Simulation summary

Within ωB97X-D3(BJ), the gas-phase oxidative addition Ir(EtCp) + SiH2Cl2 → IrH(SiHCl2)(EtCp) is found to have a Hirshfeld charge on the Ir in the first reactant of 0.04 e, a Si-H distance (reacting bond in the second reactant) of 1.47 Å, a Si-H Mayer bond order (reacting bond in the second reactant) of 0.94 and a Hirshfeld charge on the Si in the second reactant of 0.35 e.

Within ωB97X-D3(BJ), the gas-phase oxidative addition Ir(acac)(CO) + HCl → IrH(acac)Cl(CO) (acac: acetylacetonate) is found to have a Hirshfeld charge on the Ir in the first reactant of 0.11 e, a Cl-H distance (reacting bond in the second reactant) of 1.28 Å, a Cl-H Mayer bond order (reacting bond in the second reactant) of 0.99 and a Hirshfeld charge on the Cl in the second reactant of -0.13 e.

Within ωB97X-D3(BJ), the gas-phase oxidative addition Ir(EtCp) + CH4 → IrH(EtCp)(CH3) is found to have a Hirshfeld charge on the Ir in the first reactant of 0.04 e, a C-H distance (reacting bond in the second reactant) of 1.10 Å, a C-H Mayer bond order (reacting bond in the second reactant) of 1.00 and a Hirshfeld charge on the C in the second reactant of -0.17 e.

the gas-phase oxidative addition Ir(acac) + NH3 → IrH(acac)(NH2) (acac: acetylacetonate) was studied in ωB97X-D3(BJ), where its Hirshfeld charge on the Ir in the first reactant equals 0.05 e, its N-H distance (reacting bond in the second reactant) equals 1.01 Å, its N-H Mayer bond order (reacting bond in the second reactant) equals 1.00 and its Hirshfeld charge on the N in the second reactant equals -0.33 e.

the gas-phase oxidative addition IrH(CO)3 + HCl → IrH2Cl(CO)3 was studied in ωB97X-D3(BJ), where its Hirshfeld charge on the Ir in the first reactant equals -0.10 e, its Cl-H distance (reacting bond in the second reactant) equals 1.28 Å, its Cl-H Mayer bond order (reacting bond in the second reactant) equals 0.99 and its Hirshfeld charge on the Cl in the second reactant equals -0.13 e.

Within ωB97X-D3(BJ), the oxidative-addition channel of the gas-phase Ir(acac)(CO)2 + HI reaction leading to IrH(acac)I(CO)2 (acac: acetylacetonate) is found to have a Hirshfeld charge on the Ir in the first reactant of 0.09 e, a I-H distance (reacting bond in the second reactant) of 1.61 Å, a I-H Mayer bond order (reacting bond in the second reactant) of 0.99 and a Hirshfeld charge on the I in the second reactant of -0.06 e.

the gas-phase oxidative addition Ir(acac) + CH3OH → IrH(CH3O)(acac) (acac: acetylacetonate) was studied in ωB97X-D3(BJ), where its Hirshfeld charge on the Ir in the first reactant equals 0.05 e, its O-H distance (reacting bond in the second reactant) equals 0.96 Å, its O-H Mayer bond order (reacting bond in the second reactant) equals 0.98 and its Hirshfeld charge on the O in the second reactant equals -0.26 e.

Within ωB97X-D3(BJ), the gas-phase oxidative addition Ir(C2H4)Cp + CH3OH → IrH(C2H4)(CH3O)Cp is found to have a Hirshfeld charge on the Ir in the first reactant of 0.16 e, a O-H distance (reacting bond in the second reactant) of 0.96 Å, a O-H Mayer bond order (reacting bond in the second reactant) of 0.98 and a Hirshfeld charge on the O in the second reactant of -0.26 e.

Within ωB97X-D3(BJ), the oxidative addition IrCl(CO)2(g) + Si2H6(g) → Ir(SiH3)2Cl(CO)2(g) is found to have a Hirshfeld charge on the Ir in the first reactant of 0.11 e, a Si-Si distance (reacting bond in the second reactant) of 2.33 Å, a Si-Si Mayer bond order (reacting bond in the second reactant) of 0.95 and a Hirshfeld charge on the Si at the reaction site in the second reactant of 0.2 e.